Task: estimate the r²SCAN result for RhInTeO6 (No. 163).
Answer: G-modulus 83.2 GPa, elastic modulus 216 GPa, Poisson's ratio 0.30, density 6.96 g cm⁻³, bulk modulus −V(∂P/∂V) 168 GPa and A^U 0.32

Q: What does r²SCAN give for Ga2CuCaBa2F14 (No. 15)?
A: The d ln μ/d ln V of the magnetic moment μ is 0.13 and the bulk modulus −V(∂P/∂V) is 62.0 GPa.